First-principles data

Compound	Space group	Method	Result
ZrNiZn4	Pmma, #51	r²SCAN	modulus of the nickel nuclear quadrupole coupling e²Qq/h 15.0 MHz; highest pure quadrupole resonance frequency of nickel 7.84 MHz
BaMg10Au2	Fmmm, #69	r²SCAN	heat of formation -0.22 eV atom⁻¹
KTe2O6	C2/m, #12	r²SCAN	2p orbital population per O atom (occupied states) 5.0; occupied O 2p band centre relative to the VBM -3.12 eV
MgTiIrPt	F-43m	r²SCAN	average Bader volume per Mg atom 4.8 Å^3; average Bader volume per Ti atom 9.0 Å^3; average Bader volume per Ir atom 23.6 Å^3; average Bader volume per Pt atom 23.0 Å^3
KCuF6	C2/m	r²SCAN	main component Vzz of the EFG tensor at K 1.23 ×10²¹ V/m²; potassium electric field gradient (EFG) asymmetry parameter 0.76; modulus of the potassium nuclear quadrupole coupling e²Qq/h 1.79 MHz; highest pure quadrupole resonance frequency of potassium 0.979 MHz; main component Vzz of the EFG tensor at Cu -0.16 ×10²¹ V/m²; copper electric field gradient (EFG) asymmetry parameter 0.72
SmPN3	C2/c, #15	r2SCAN shifted to the HSE06 gap	refractive index for 589 nm light polarised parallel to the b-axis 2.38; index of refraction at 589 nm along a principal axis tilted 26° from a 2.43; refractive index n for 589 nm light polarised at 29° to the c axis 2.49
Sc4PtGeO	Cmcm, #63	r²SCAN	mean imaginary dielectric constant ε₂ due to interband transitions at wavelengths of 800 to 2500 nm 27
SrAg5Se4	Immm, #71	r²SCAN	resistivity–mean free path product along the worst axis 102 ×10⁻¹⁶ Ω m²
Fe6NiGe6	Immm, #71	r²SCAN	volume per atom 13.4 Å^3/atom
MgCoFe2Ti3(PO4)6	P1, #1	r2SCAN+U	3p orbital population per P atom (occupied states) 1.0; occupied P 3p band centre relative to the VBM -7.74 eV; 2p orbital population per O atom (occupied states) 5.1; occupied O 2p band centre relative to the VBM -5.52 eV
AgAu2Zn6	C2/m	r²SCAN	resistivity–mean free path product along the worst axis 11.8 ×10⁻¹⁶ Ω m²
NbZnGa	P4/nmm, #129	r²SCAN	volume per atom 15.5 Å^3/atom
BaAcBiO4	Imma, #74	r²SCAN	main component Vzz of the EFG tensor at Ba -2.72 ×10²¹ V/m²; barium electric field gradient (EFG) asymmetry parameter 0.13; modulus of the barium nuclear quadrupole coupling e²Qq/h 15.5 MHz; highest pure quadrupole resonance frequency of barium 7.77 MHz; main component Vzz of the EFG tensor at Bi -6.90 ×10²¹ V/m²; bismuth electric field gradient (EFG) asymmetry parameter 0.84
C18H10ClN3O3	P-1, #2	r2SCAN+rVV10	average Bader volume per C atom 9.4 Å^3; average Bader volume per H atom 6.1 Å^3; average Bader volume per O atom 15.3 Å^3; average Bader volume per N atom 19.9 Å^3; average Bader volume per Cl atom 29.5 Å^3
PdTcI6	C2/m, #12	r2SCAN+rVV10	net spin moment 0.00 μ_B/atom
Tl3CdMn2F9	P-3m1, #164	r2SCAN+U	energy above the hull (EAH) 0.0 meV atom⁻¹; calculated density 7.03 g/cc; formation energy with SOC -2.437 eV atom⁻¹
CsKSiOSe2	P-1, #2	r2SCAN+rVV10	energy separation ΔE to the next valence band 0.20 eV
Y5Ga2Sb2	Cmce	r2SCAN+rVV10	closest Ga–Ga contact distance 2.77 Å; distance between the nearest yttrium and gallium atoms 3.05 Å; distance between the nearest yttrium and antimony atoms 3.13 Å
MnZr2TiS6	R3, #146	r²SCAN	K0 82 GPa
RbNaIrCl6	P312	HSE	magnitude of the largest Ir magnetic moment within atomic spheres 0.61 μ_B
MnPd3Ga2	P4/mmm	r2SCAN + spin-orbit coupling	MAE density -0.22 MJ/m³; magnetic anisotropy ΔE -0.12 meV per magnetic atom
Rh2HfSn	I4/mmm	r²SCAN	density of states at the Fermi level with spin-orbit coupling 0.29 per eV per atom
Gd2YMg3Pd2Au	Amm2	r²SCAN	resistivity–mean free path product along the worst axis 31.0 ×10⁻¹⁶ Ω m²
AgAlSiSe4	I-4, #82	HSE	calculated E_gap 2.94 eV